zincblende boron phosphide [F$\bar{4}$3m, No. 216], phosphorus vacancy by DD-RSH-CAM -> trap level E$_{t}$ − E$_{v}$ (−1/−2) 1.36 eV, trap depth E$_{c}$ − E$_{t}$ (−1/−2) 0.59 eV
Ni$_{4}$FeS$_{4}$ [I$\bar{4}$2m, No. 121] by r2SCAN+SOC -> orbital moment of Fe for c-axis magnetisation 0.017 Bohr magnetons, Fe orbital moment for magnetization along the a axis 0.019 Bohr magnetons